First-principles data

the reaction SiBr2I2* → SiBr2I* + I* on Si-terminated TiSi(210) (axes b < c < a) by harmonic transition-state theory on optB88-vdW//rev-vdW-DF2 (remark: the same calculation in rev-vdW-DF2 missed its lab check on barriers; it probably has a faster way to split; no saddle, as the path falls straight to the products; further bonds break past the saddle) -> log10 of the backward rate constant in s⁻¹ (300 °C, per site at unit coverages) 4.8, log10 of the reaction probability per collision from the gas (300 °C) 0.0
O2 adsorbed on hydroxylated α-Al2O3(1-102), with 4.1 terminal OH and 4.1 bridging OH per nm², coverage 0.82 per nm², intact by HSE06-D3//r2SCAN+rVV10 (remark: not checked against measurements) -> adsorption energy (negative if bound) -0.11 eV
free-standing (101) slab of tetragonal (P42/nmc) Hf0.5Zr0.5O2 with 5 cation layers, indices in the a, b, c = 3.6, 3.6, 5.2 Å setting, Hf/Zr alternating plane by plane, after adsorption of 1 HF per side per 45 Å² cell by PBEsol on r2SCAN+rVV10 geometries (remark: not checked against measurements; the bare film is only metastable) -> energy change from the bare film (per HF taken up, negative if favorable) -2.220 eV
bilayer of α-In2Se3-type Al2Se3 (fourfold side down) sliding from AbBcA BaAcB to AbBcA CbBaC stacking, atomic planes listed from the bottom, A/B/C for anions and a/b/c for cations by r2SCAN+rVV10 (remark: not checked against measurements) -> magnitude of the electrostatic potential step across a lone α-In2Se3-type Al2Se3 layer on this lattice 1.949 V
Si3H8* → SiH3SiH2SiH2* + H* over Ni/Si-terminated NiSi(111) carrying 1.9 dmap/nm², 1.54 nm² cell, dmap: 1-dimethylamino-2-propoxide by harmonic transition-state theory on r2SCAN+rVV10//rev-vdW-DF2 (remark: the same calculation in rev-vdW-DF2 missed its lab check on clean surfaces' barriers; the layer rearranges into a lower form than its reference; the layer has a lower arrangement that the search missed; getting through the layer probably has a higher barrier; no saddle, as the path falls straight to the products) -> log10 of the backward rate constant in s⁻¹ (300 °C, per site at unit coverages) 1.5
wurtzite gallium mononitride in P63mc, hexagonal, Be–S defect pair (Be_Ga–S_N), charge 0, atom: S with 1 Be at 2.14 Å and 3 Ga at 2.24 to 2.25 Å, part of the defect by DFT-r2SCAN -> Bader charge of S (ground state) -1.10 e
N dangling bond (backed by three Ga) near the interface of HfO2 on GaN(0001), 1.1 Å into the GaN from interface 2, the N face, (000-1), of GaN against HfO2, total charge 0, reaction: N• + H2 → N-H + H by LC-ωPBE (remark: one path at one site in one model; may include a change elsewhere in the stack; not checked against measurements) -> reaction energy from separated reactants to separated products -0.16 eV
a-HfO2/a-In2O3 stack, In vacancy with added 3 H (charge +2; 3.5 Å into the amorphous In2O3 from the interface; nearest its centre are H at 1.0 Å, O at 1.5 Å and H at 1.6 Å) in a stack by PBEsol on HSE06 geometries (remark: atoms' shifts narrowly missed their lab check; one small model of the interface; includes a wider rearrangement of the stack) -> initial-state O 1s binding-energy shift caused by the defect (one atom 3.6 Å from the defect's centre) 0.03 eV, initial-state O 1s binding-energy shift caused by the defect (one atom 4.0 Å from the defect's centre) 0.35 eV, initial-state O 1s binding-energy shift caused by the defect (one atom 4.3 Å from the defect's centre) 0.07 eV, initial-state In 3d binding-energy shift caused by the defect (one atom 4.5 Å from the defect's centre) 0.21 eV, initial-state O 1s binding-energy shift caused by the defect (one atom 4.6 Å from the defect's centre) 0.01 eV, initial-state In 3d binding-energy shift caused by the defect (one atom 4.8 Å from the defect's centre) -0.11 eV
Ni_Mo with adjacent adsorbed H in monolayer 2H-MoS2 without substrate by DFT-HSE06 (remark: such sites, shapes and spins missed their lab check) -> distance from the Ni atom to its nearest neighbour, S (charge -2) 2.19 Å, Bader charge of the Ni atom (charge -2) 0.59 e, distance from the H atom to its nearest neighbour, S (charge -2) 1.35 Å, height of the H atom above the sheet's outer atomic plane (charge -2) 1.12 Å, Bader charge of the H atom (charge -2) -0.03 e
O vacancy near the interface of nitrided SiO2 on 4H-SiC(11-20), at a depth of 2.0 Å in amorphous SiO2 from interface 1, 2-fold coordinated by Si by DFT-HSE06 (remark: one site in one model; one charge is only metastable; this method missed its lab check; includes rebonding) -> vertical level above valence band of 4H-SiC (charge +1 to 0) 3.50 eV, relaxation energy after the vertical transition (charge +1 to 0) 4.34 eV, mass-weighted displacement ΔQ between the charge states (+1/0) 12.8 amu^½ Å
near-interface O interstitial in HfO2/Ge(001), 5.9 Å into the amorphous HfO2 from interface 1, the upper (001) face of Ge against HfO2, bonded to 3 Hf + 1 O at charge 0, bonded to 3 Hf at charge -2 by DFT-HSE06 (remark: one site in one model; one charge is only metastable; this method missed its lab check) -> transition level above valence band of Ge (0/-1) 0.74 eV, transition level below conduction band of Ge (0/-1) -0.07 eV, transition level above valence band of amorphous HfO2 (0/-1) 2.67 eV, transition level below conduction band of amorphous HfO2 (0/-1) 2.89 eV
TiO2 glass, one triplet O2 molecule by r2SCAN on r2SCAN+rVV10 geometries (remark: not checked against measurements; a learned potential made the glass; the search can miss sites where the gas takes an electron or reacts) -> solution energy at the lowest site (from the free gas, negative if bound, median over 5 cells) 1.10 eV